Computed values

| Crystal | Symmetry | Case | Theory | Net spin moment of the cell [μB] | Largest spin moment on one atom [μB] |
|---|---|---|---|---|---|
| SrNi2As2O8 | R-3 | N substituting for O (4-fold site), 1 in 32 | GAM | 17 | 1.553 |
| CaGe<sub>2</sub>O<sub>5</sub> | P-1 | Ge-site Ir (site 3 of 3), substitution level 1/8 | PBEsol | 1 | 0.404 |
| SbSeO | - | Sb-site S in a sheet, substitution level 1/10 | mBEEF | 1 | 0.307 |
| Mg2PN3 | Cmc21 | Cd substituting for P, 12.5% Cd | TM | 3 | 0.532 |